First-principles data

| Compound | Symmetry | Case | Theory | Remark | Result |
|---|---|---|---|---|---|
| Mo solute at the (11-23)[1-100] symmetrical tilt grain boundary in hcp Ru | - | one segregated atom for every 0.83 nm² of boundary | RPBE | only its sign in r2SCAN was checked against measurements | solute-induced change in the work of separation per solute atom in the Rice-Wang model, lowest-energy site on either fracture surface (negative = embrittling) 0.03 eV |
| vanadium on W's site in free-standing monolayer WS2 (2H) under 2% biaxial compression | - | - | dielectric-dependent range-separated hybrid r2SCAN | - | favoured charge state q for EF in the middle of the gap -1 e; maximum stable charge state 1 e; lowest thermodynamically stable charge state -1 e |
| the gas-phase reaction Ag(dmap) + H2O → Ag(OH) + Hdmap | - | dmap: 1-dimethylamino-2-propoxo | r2SCAN-D4//PBE0-D3(BJ) | not checked against measurements | reaction enthalpy ΔHr at T = 298 K 39.4 kJ/mol |
| CaSi | Cmcm | paired Ca and Si vacancies | PBEsol | the same calculation in r2SCAN missed its lab check on diffusion in compounds | migration energy Em (∥ c) 1.11 eV; Q∥c (formation plus migration), stoichiometric crystal at 300 °C 3.62 eV |
| vacuum-separated HfO2 (112) slab containing 12 cation planes and constructed from the tetragonal structure (space group P42/nmc) | - | orientation given in the axes of a 3.6 × 3.6 × 5.2 Å cell, both faces clean, constrained to its original symmetry | PBEsol on r2SCAN+rVV10 geometries | not checked against measurements; keeps its phase only while its symmetry is held | specific surface energy (mean of both faces) 1.7 J m-2; total energy relative to the bulk m-phase (P21/c) 458.1 meV per cation; absolute value of the vacuum-level discontinuity across the film 0.00 eV |
| elementary step SiBrCl* + * → SiCl* + Br* on C54-TiSi2(111) with Si termination | - | - | RPBE//rev-vdW-DF2 | not checked against measurements | surface reaction energy ΔE, each adsorbate in its own cell 0.10 eV |
| otherwise H-covered Ge(001)-2×1, with its top layer of Si | - | reaction Cl* + H* → HCl(g) (recombinative desorption) with one atom from each of two neighbouring top atoms that aren't dimerised (SiH-Cl and SiH-H), 2.56 nm² cell | RPBE//r2SCAN+rVV10 | r2SCAN+rVV10 missed its lab check on barriers; a lower path may exist | Ea 2.02 eV; reverse activation barrier measured from the adsorbed final state 1.39 eV |
| HfO2:Ti (Pca2₁, Ti on 6.25% of cation sites) | - | epitaxially strained to the (111) plane of the polar phase at +3% biaxial strain, in its own lowest-energy orientation, single Hf30Ti2O64 SQS | LDA | not checked against measurements | smallest of the three pseudocubic lattice parameters 5.019 Å; intermediate edge length of the pseudocubic cell 5.024 Å; maximum pseudocubic lattice parameter 5.250 Å |